magnesium tantalate (MgTa2O6) (C2/m) by RPA@r²SCAN → E_f -3.0 eV per atom
Ga2PSb (Cm) by PBEsol → atomic volume 24 Å^3/atom
Li4HF3 (Pm-3m), strained +2.25% in shear between [110] and [001] by PBEsol+D3(BJ) → one-third of the trace of the high-frequency dielectric tensor 2.368, polarization-averaged long-wavelength refractive index 1.539
TlRhTiMg (F-43m) by PBEsol (remark: without LO-TO splitting) → highest-frequency Γ mode without LO–TO splitting 299 1/cm
ScTiMn4 (F-43m), -3% biaxial strain in the (111) plane, other dimensions held by PBEsol → density of electronic states g(E) within roughly 0.2 eV on either side of the Fermi level 1.253 states/eV per atom, spin polarization near the Fermi level 20.74 %, max. atomic spin moment ms 0.546 μB, strain energy 34.94 meV per atom, avg. in-plane stress (+ = tension) -15.69 GPa
Ga2CuAuTe3Se (Cm) by HISS → atomic volume 27 Å^3/atom
GeBi2Se4 (R3m) by vdW-DF3-opt2 (remark: doubtful: the gap is so narrow that the bands may be inverted) → effective mass of electrons 1.31 m_e
InCu2Mg3 (P4/mmm) by r²SCAN+SOC → atomic volume 18 Å^3/atom
Al3NP2 (P3m1), under biaxial strain of -2% in the (0001) plane by B3PW91 → computed lowest direct bandgap 1.193 eV
NiPdGe (P4/nmm), uniaxial strain ∥ [001]: +0.5% by r²SCAN → mean lateral strain ε_lat -0.176 %
Ba2Sb2O2Te3 (C2/m) by r²SCAN → highest phonon frequency at q = 0 for the cell used in the calculation 582.8 1/cm
AlPt3Ni (Cm) by r²SCAN → density of electronic states g(E) within roughly 0.4 eV on either side of the Fermi level 0.949 states/eV per atom, highest phonon frequency at q = 0 for the cell used in the calculation 307.3 1/cm, alloy formation enthalpy from the I4/m parent compounds Ni4Al and Pt4Al -58.85 meV per atom